Calculated properties

With rev-vdW-DF2, we obtain for the band of the skeletal bend at CH bonded to two C (mixed with the skeletal bend at C bonded to two C and Si; the 4th highest in wavenumber of 4 such; one mode per cell) at the reacting site after the step O-H* + SiPh(OMe)3 → O-SiPh(OMe)2* + MeOH on hydroxylated α-Al2O3(0001), with 15.3 bridging OH per nm² (1.4 nm² cell) (remark: such values missed their lab check in r2SCAN+rVV10; the product may have lower forms) a vibrational frequency in the harmonic approximation of 389 cm⁻¹.

With HSE06 at r2SCAN's lattice, we obtain for the S_O–Ag_Zn complex in wurtzite zinc oxide [P6_3mc] (charge 0, nearly C3v symmetry, local vibrational mode: the 2nd highest of 3, in a phonon gap) (remark: its lab check passed, but had no case like this) a vibrational frequency in the harmonic approximation of 346 cm⁻¹.